CrTa4NbSi6 (P2/m) / PBEsol / electronic DOS in a window of about ±0.4 eV centered on the Fermi energy: 0.630 states/eV per atom / spin polarisation near the Fermi level: 0.23 % / Voigt–Reuss–Hill shear modulus: 49.74 GPa / isotropic Young's modulus in the Voigt–Reuss–Hill (VRH) scheme: 134.2 GPa / largest atomic spin magnetic moment: 1.845 Bohr magnetons / ν (Hill average): 0.349
Ni$_{6}$TeSe$_{7}$ (Cm, monoclinic), fixed Pd$_{6}$TeSe$_{7}$ cell / HSE06 / electronic DOS in a window of about ±0.4 eV centered on the Fermi energy: 0.401 states/eV per atom